Calculated properties

orthorhombic KFeF₄ (space group Pmm2, #25) by DFT-PBE => formation energy from the elements -2.40 eV atom⁻¹
NaCrPO4 (space group P42/m) by r2SCAN+U => formation energy from the elements -2.32 eV atom⁻¹
AgGaTe2 (space group I-42d) by DFT-PBE => formation energy from the elements -0.28 eV atom⁻¹ [lab value: formation enthalpy -140.2 kJ/mol]
monoclinic BiSiS₃ (space group Pc, #7) by r2SCAN+rVV10 => formation energy from the elements -0.56 eV atom⁻¹
Ce2Ir5B2 (space group R-3m) by DFT-r2SCAN => formation energy from the elements -0.81 eV atom⁻¹
cubic Gd₃InC (space group Pm-3m, #221) by DFT-r2SCAN => formation energy from the elements -0.55 eV atom⁻¹
monoclinic LaAuO₃ (space group C2/m, #12) by DFT-HSE06 => formation energy from the elements -1.88 eV atom⁻¹
orthorhombic TmMn₆Al₆ (space group Imm2, #44) by DFT-r2SCAN => formation energy from the elements -0.31 eV atom⁻¹
orthorhombic Li₇Rh₅Ir₂B₄ (space group Cmmm, #65) by DFT-r2SCAN => formation energy from the elements -0.44 eV atom⁻¹
orthorhombic WRe₂B (space group Cmcm, #63) by DFT-r2SCAN => formation energy from the elements -0.25 eV atom⁻¹
cubic LiFePd₂ (space group Fm-3m, #225) by DFT-PBE => formation energy from the elements -0.23 eV atom⁻¹
SrSnSe2 (space group P21/m) by vdW-DF-cx => formation energy from the elements -1.29 eV atom⁻¹
ThCrP (space group P4/nmm) by DFT-r2SCAN => formation energy from the elements -0.84 eV atom⁻¹
monoclinic Na₃ZnNi₄O₈ (space group P2/m, #10) by DFT-r2SCAN => formation energy from the elements -1.38 eV atom⁻¹
KNaSO4 (space group P31c) by DFT-r2SCAN => formation energy from the elements -1.98 eV atom⁻¹
orthorhombic Pb₂IF₃ (space group Cmcm, #63) by DFT-r2SCAN => formation energy from the elements -2.08 eV atom⁻¹
monoclinic SrOsO₄ (space group Pc, #7) by DFT-r2SCAN => formation energy from the elements -1.85 eV atom⁻¹
cubic NaAgTe (space group F-43m, #216) by r2SCAN+rVV10 => formation energy from the elements -0.55 eV atom⁻¹
monoclinic NaRhAs (space group P2₁/c, #14) by DFT-r2SCAN => formation energy from the elements -0.58 eV atom⁻¹
Ce4NiSb4 (space group Immm) by DFT-r2SCAN => formation energy from the elements -1.22 eV atom⁻¹
NiRhZnAl (space group R3m) by DFT-r2SCAN => formation energy from the elements -0.66 eV atom⁻¹
trigonal Rb₃Bi₂Br₉ (space group P-3m1, #164) by r2SCAN+rVV10 => formation energy from the elements -1.35 eV atom⁻¹
orthorhombic GdBiFe₂O₆ (space group Pmc2₁, #26) by r2SCAN+U => formation energy from the elements -2.17 eV atom⁻¹
LiOH (space group P4mm) by r2SCAN+rVV10 => formation energy from the elements -1.57 eV atom⁻¹ [lab value: LiOH (P4/nmm): formation enthalpy -485 kJ/mol (298 K)]